{"compound": "TiC/BeTe(001) Schottky junction", "method": "r²SCAN", "interfacial energy γ [J/m2]": 0.67}